Crystal, Space group, System, experimental value, Theory, Calculated band gap [eV]
CdCr₃S₄, Pmn2₁, -, -, r2SCAN, 0.21
Sr₂ZnI₆, Pc, -, -, r2SCAN, 2.78
RuWO₆, P2, -, -, r2SCAN+rVV10, 0.00
Ga₂Sb₂S, R3̄m, -, -, rev-vdW-DF2, 0.00
Y₂Cr₂S₅, P2/c, -, -, r2SCAN+rVV10, 0.00
Nb₃P₄, C2, -, -, r2SCAN+rVV10, 0.00
LiZn₃Sc₂S₆, P3m1, -, -, r2SCAN+rVV10, 0.00
Na₇VO₆, P2₁3, -, -, HSE06, 3.57
Li₁₇Mg₅Mn₄N₁₆, P1, -, -, r2SCANh, 0.65
Li₂CoNi₆Ga₃, P3̄m1, -, -, r2SCAN, 0.00
Re3HSe4, P-1, -, -, DD-r2SCANH with spin-orbit coupling, 1.82
Zr₃Ti₂Mn₃, C2, nonmagnetic calculation, -, r2SCAN, 0.00
AlVO4-type aluminium phosphate, P1̄, -, AlPO4 (phase not stated): optical gap 8.1 eV, DD-RSH-CAM, 10.27
LiSiBO₄, I4̄, -, -, r2SCAN, 7.41
Rb₁₀MnGa₃Al₆O₂₀(OH)₄, P1, -, -, HSE06, 1.52
YRuGaSb₃, P1, nonmagnetic calculation, -, r2SCAN+rVV10, 0.00
MgBe₄C₂HF, P6₃mc, -, -, r2SCAN, 0.10
perovskite sodium antimonate, Pnma, -, "NaSbO3 (ilmenite, R-3): band gap 3.6 eV", r2SCAN, 2.12
Li3FeN2, Pmma, -, -, HSE06, 3.01
Cs₁₀MoAs₁₄O₃SI₂, P1, start: HSE06, -, GW (G0W0@HSE06), 2.42
ScGaO, I4/mmm, -, -, r2SCAN, 0.00
ScCr6IrTe12, P-31m, -, -, r2SCAN, 0.00
MgSnAsP, I2₁2₁2₁, -, -, HSE06, 1.72
SrCa2BiN3, Imm2, -, -, r2SCAN, 0.00